First-principles data

Crystal & Space group & Method & Remark & ΔE$_f$ [eV/atom] \\
\hline
hexagonal RbIn$_2$TlSe$_4$ & P-6m2 & WC & doubtful: it includes the strain energy of another functional's geometry & -0.75 \\
trigonal SrB$_2$O$_3$F$_2$ & P31m & HSE06 & - & -3.10 \\